DFT results

ReK2I3Cl3 [Fmm2, orthorhombic] / HSE06 (remark: doubtful: it includes the strain energy of another functional's geometry) / formation energy referenced to the Fm-3m phases of K2ReI6 and K2ReCl6: 18.26 meV atom⁻¹
K2ReICl5 [I4mm] / HSE06 (remark: doubtful: it includes the strain energy of another functional's geometry) / formation energy referenced to the Fm-3m phases of K2ReI6 and K2ReCl6: 17.03 meV atom⁻¹